Simulation summary

formula	symmetry	system	theory	result
MoIr7	Fm-3m, no. 225	Ni on the Ir site (next to 10 Ir and 2 Mo), 1 out of 28	DFT (PBEsol)	substitution energy 0.41 eV
Zr3Sb4	I4/mmm, no. 139	Sc on the Zr site (14-fold site), 1 out of 15	mBEEF	D(E) averaged from about 0.4 eV below to about 0.4 eV above EF 0.491 states/eV per atom
Cs2TeCl4Br2	I4/mmm, no. 139	-	HSE06 hybrid DFT	mean atomic volume 36.2 A^3/atom
Hf2NbSnS8	P2/m, no. 10	P on the S site (next to 1 Hf and 2 Sn), 1 out of 16	r2SCAN+D3(BJ)	lattice parameter along the a axis 5.884 Å; lattice constant b 3.571 Å; cell length c 12.60 Å; mean distance between the dopant and its 3 nearest neighbours 2.561 Å; lattice volume change on a per-atom basis 1.094 %